1. Pnnm CrB4 (101)/Fm-3m CaS (100): r2SCAN+rVV10 (remark: this method failed a lab check: work of separation) work of separation 0.812 J/m²